First-principles data

Formula, Case, Method, Remark, Result
dissociation of an isolated CHBrI molecule into CHI and Br⁻ upon capture of a free electron, -, PBE0-D3(BJ)//ωB97X-D3(BJ), not checked against measurements; a ground state's spin is unsure, reaction threshold energy from thermochemistry at 0 K 0.07 eV
amorphous In-Zn oxide (In:Zn = 1:5), "O atom (bonded to 4 Zn; 2.74 Å from the defect) at an O vacancy (charge 0; the missing O was bonded to 1 In and 4 Zn; nearest metals Zn at 1.7 Å, Zn at 1.7 Å, In at 2.3 Å, Zn at 2.3 Å and Zn at 2.4 Å)", LAK on r2SCAN geometries, such values missed their lab check; a learned potential made the glass; it may ionize in a larger cell, electric quadrupole coupling constant C_Q of the O-17 nucleus 1.77 MHz
gaseous ZnEt(NEt2), name: (diethylamido)(ethyl)zinc, PBE0-D3(BJ)//ωB97X-D3(BJ), not checked against measurements, VIE 7.19 eV; first adiabatic ionization energy 6.97 eV
gas-phase dissociation ZnMeCl → ZnCl + CH3, -, B2GP-PLYP-D3(BJ)//ωB97X-D3(BJ), not checked against measurements, bond dissociation energy D_0 3.12 eV